- amorphous mixed oxide of indium, gallium and zinc in the atomic proportions 2:1:3, Zn atom (bonded to 5 O; to 4 O without the defect; 2.56 Å from the defect) at interstitial H (charge -1; as a hydroxyl; nearest metals Ga at 2.3 Å, Zn at 2.6 Å, Ga at 2.6 Å, In at 2.8 Å and In at 2.8 Å): LAK on r²SCAN geometries (remark: such values missed their lab check; a learned potential made the glass; metals trap two of the electrons, and in HSE06 such forms are almost never as stable as charge +1; includes a lasting rearrangement of the glass) quadrupole coupling C_Q of ⁶⁷Zn 16.2 MHz
- amorphous In-Zn-O with In:Zn = 1:1, Zn atom (bonded to 4 O at 1.96 to 2.05 Å), non-defective cell, melt-quench realization 6: LAK on r²SCAN geometries (remark: such values missed their lab check; a learned potential made the glass) quadrupole coupling C_Q of ⁶⁷Zn 15.2 MHz
- amorphous mixed oxide of indium, gallium and zinc in the atomic proportions 1:4:1, Zn atom (bonded to 4 O at 1.89 to 2.09 Å), non-defective cell, melt-quench realization 8: LAK on r²SCAN geometries (remark: such values missed their lab check; a learned potential made the glass) quadrupole coupling C_Q of ⁶⁷Zn 24.4 MHz
- amorphous In-Zn-O with In:Zn = 1:5, Zn atom (bonded to 4 O at 1.88 to 2.17 Å) (the lower in coupling of 2 such), non-defective cell, melt-quench realization 4: LAK on r²SCAN geometries (remark: such values missed their lab check; a learned potential made the glass) quadrupole coupling C_Q of ⁶⁷Zn -37.6 MHz
- amorphous mixed oxide of indium, gallium and zinc in the atomic proportions 10:1:1, Zn atom (bonded to 5 O; to 4 O without the defect; 3.37 Å from the defect) at an O vacancy holding two H (charge 0; as two H on metals; the missing O was bonded to 3 In and 1 Ga; nearest metals Ga at 1.8 Å, In at 2.3 Å, In at 2.4 Å, In at 2.5 Å and In at 3.6 Å): LAK on r²SCAN geometries (remark: such values missed their lab check; a learned potential made the glass; includes a lasting rearrangement of the glass) quadrupole coupling C_Q of ⁶⁷Zn 12.8 MHz
- amorphous In-Zn oxide (In:Zn = 2:1), Zn atom (bonded to 4 O; 2.66 Å from the defect) at interstitial H (charge +1; as a hydroxyl; nearest metals Zn at 2.5 Å, In at 2.6 Å, In at 2.6 Å, Zn at 2.7 Å and In at 2.8 Å): LAK on r²SCAN geometries (remark: such values missed their lab check; a learned potential made the glass) quadrupole coupling C_Q of ⁶⁷Zn 21.4 MHz
- amorphous Ga-Zn oxide (Ga:Zn = 2:1), Zn atom (bonded to 4 O; 3.83 Å from the defect) at interstitial H (charge +1; as a hydroxyl; nearest metals Ga at 2.4 Å, Zn at 2.5 Å, Zn at 2.6 Å, Ga at 2.8 Å and Ga at 3.1 Å): LAK on r²SCAN geometries (remark: such values missed their lab check; a learned potential made the glass) quadrupole coupling C_Q of ⁶⁷Zn -14.8 MHz
- amorphous Ga-Zn-O with Ga:Zn = 1:5, Zn atom (bonded to 4 O; to 5 O without the defect; 3.92 Å from the defect) at an O vacancy (charge 0; the missing O was bonded to 2 Ga and 1 Zn; nearest metals Ga at 1.5 Å, Ga at 1.5 Å, Zn at 2.1 Å, Zn at 3.0 Å and Zn at 3.4 Å): DFT (r2SCAN) (remark: such values missed their lab check; a learned potential made the glass) quadrupole coupling C_Q of ⁶⁷Zn -33.4 MHz, field-gradient asymmetry η 0.40
- amorphous Ga-Zn-O with Ga:Zn = 1:2, Zn atom (bonded to 4 O; 3.96 Å from the defect) at an O vacancy holding one H (charge -1; as H on metal; the missing O was bonded to 3 Ga; nearest metals Ga at 1.5 Å, Ga at 1.9 Å, Ga at 2.0 Å, Zn at 2.5 Å and Zn at 3.4 Å): LAK on r²SCAN geometries (remark: such values missed their lab check; a learned potential made the glass; it may ionize in a larger cell; metals trap two of the electrons, and in HSE06 such forms are almost never as stable as charge +1) quadrupole coupling C_Q of ⁶⁷Zn -24.4 MHz
- amorphous In-Ga-Zn oxide (In:Ga:Zn = 1:1:2), Zn atom (bonded to 4 O; 4.00 Å from the defect) at an O vacancy holding two H (charge 0; as two H on metals; the missing O was bonded to 1 Ga and 2 Zn; nearest metals Ga at 1.9 Å, Zn at 1.9 Å, Zn at 2.1 Å, Zn at 3.1 Å and Ga at 3.3 Å): DFT (r2SCAN) (remark: such values missed their lab check; a learned potential made the glass) quadrupole coupling C_Q of ⁶⁷Zn 37.8 MHz, field-gradient asymmetry η 0.47
- amorphous mixed oxide of indium, gallium and zinc in the atomic proportions 1:2:1, Zn atom (bonded to 4 O at 1.89 to 2.44 Å), non-defective cell, melt-quench realization 6: LAK on r²SCAN geometries (remark: such values missed their lab check; a learned potential made the glass) quadrupole coupling C_Q of ⁶⁷Zn 40.9 MHz
- amorphous In-Zn-O with In:Zn = 1:2, Zn atom (bonded to 4 O at 1.92 to 2.02 Å), non-defective cell, melt-quench realization 7: r²SCAN with semicore states (remark: such values missed their lab check; a learned potential made the glass) quadrupole coupling C_Q of ⁶⁷Zn -14.4 MHz